Calculated properties

| crystal | case | theory | remark | desorption energy of the volatile product [eV] |
|---|---|---|---|---|
| α-cristobalite SiO2(101) with 4.9 single silanols per nm² | etch step (*O)2SiF2 + HCl(g) + H2O(g) → (*O)SiClF2 + *OH + H2O(g) (HCl breaking the Si-O back bond, with H2O as the proton's relay; once the site has reacted with 1 HF), 1.63 nm² cell | ωB97M-V//r2SCAN+rVV10 with a CCSD(T) cluster correction | not checked against measurements; a better way to the gas may need less | 0.57 |